{"formula": "Mn3Pd4Zn", "sg": "I4/mmm", "xc": "PBEsol", "density of states within about 0.4 eV of the Fermi level [states/eV per atom]": 0.382, "largest spin moment on one atom [μB]": 3.901}
{"formula": "Si3GeSn2", "sg": "P3m1", "case": "Pb substituting for Si (site 5 of 6), 1 in 18", "xc": "optB86b-vdW", "density of states within about 0.4 eV of the Fermi level [states/eV per atom]": 0.202}
{"formula": "MoSi2-type PdTi2", "sg": "I4/mmm", "case": "point defect Al_Ti, 1 out of 18", "xc": "r²SCAN+SOC", "density of states within about 0.4 eV of the Fermi level [states/eV per atom]": 0.731}
{"formula": "CInNbV", "sg": "P-3m1", "case": "point defect Ga_In, doped with 12.5% gallium", "xc": "r²SCAN", "density of states within about 0.4 eV of the Fermi level [states/eV per atom]": 0.551}
{"formula": "V3Ru", "sg": "Cmcm", "case": "Ta substituting for V (site 1 of 2), 8.33% Ta", "xc": "HSE06", "density of states within about 0.4 eV of the Fermi level [states/eV per atom]": 0.480}
{"formula": "W3MoMn8", "sg": "P3m1", "xc": "PBEsol", "density of states within about 0.4 eV of the Fermi level [states/eV per atom]": 1.250}
{"formula": "ZrTi2C3", "sg": "I4/mmm", "case": "Si substituting for C (next to 2 Ti and 4 Zr), 1 in 15", "xc": "HSE06", "density of states within about 0.4 eV of the Fermi level [states/eV per atom]": 0.114}
{"formula": "S4Sc3", "sg": "P-1", "case": "point defect Se_S (4-fold site), 1 out of 16", "xc": "rVV10", "density of states within about 0.4 eV of the Fermi level [states/eV per atom]": 0.323}
{"formula": "Al3Cu2PdScZr2", "sg": "Amm2", "xc": "PBEsol", "density of states within about 0.4 eV of the Fermi level [states/eV per atom]": 0.663}
{"formula": "GaMgZn", "sg": "C2/m", "xc": "PBEsol", "density of states within about 0.4 eV of the Fermi level [states/eV per atom]": 0.304}
{"formula": "Se8TaTiZr2", "sg": "C2/m", "case": "point defect As_Se (site 1 of 4), 1 out of 16", "xc": "r²SCAN", "density of states within about 0.4 eV of the Fermi level [states/eV per atom]": 0.314}
{"formula": "rock salt indium phosphide", "sg": "Fm-3m", "case": "point defect N_P, 1 out of 16", "xc": "HSE06", "density of states within about 0.4 eV of the Fermi level [states/eV per atom]": 0.238}